Calculated properties

Within HSE06 hybrid DFT, the (0001) surface of Pt6Zn8Al [R-3] (10.3 Å film) is found to have a computed VBM–CBM gap of 0.00 eV.
The (10-10) face of NbCrP [P-62m, hexagonal] (11.0 Å film) was studied in PBEsol+DMFT, where its computed VBM–CBM gap equals 0.00 eV.
The (001) surface of MnNi2 [I41/amd] (5.4 Å film) was studied in HSEsol, where its computed VBM–CBM gap equals 0.00 eV.
Within GGA-PBEsol, AlSbO4 [Pnc2, orthorhombic] is found to have a computed VBM–CBM gap of 1.92 eV.
SrCaIn2Al2Te4Se4 [P2] was studied in GGA-PBEsol, where its computed VBM–CBM gap equals 0.77 eV.
Within HSE06 hybrid DFT, the (110) surface of Ba4SrZn5 [P4/mmm] (11.2 Å film) is found to have a computed VBM–CBM gap of 0.00 eV.
SrCu3O4 [Cmmm, orthorhombic] was studied in r2SCAN meta-GGA (remark: doubtful), where its computed VBM–CBM gap equals 0.47 eV.
The (010) face of NaPSe3 [C2/m, monoclinic] (11.5 Å film) was studied in r2SCAN meta-GGA, where its computed VBM–CBM gap equals 1.41 eV.
The (11-20) face of Cs3RbNa2As2 [P3m1, trigonal] (5.4 Å film) was studied in HSE06 hybrid DFT, where its computed VBM–CBM gap equals 0.45 eV.
MnCo5Ga2 [I4/mmm] was studied in r2SCAN meta-GGA, where its computed VBM–CBM gap equals 0.00 eV.
The (110) face of ZrRuNiIn [F-43m, cubic] (6.7 Å film) was studied in HSE12s, where its computed VBM–CBM gap equals 0.00 eV.
Within HISS, the (11-20) face of Cd3ZnS4 [R3m, rhombohedral] (10.1 Å film) is found to have a computed VBM–CBM gap of 3.15 eV.